Calculated properties

| crystal | symmetry | method | remark | calculated VBM–CBM gap [eV] |
|---|---|---|---|---|
| YMnTiSn₂ | I-4m2 | mBEEF | doubtful | 0.0 |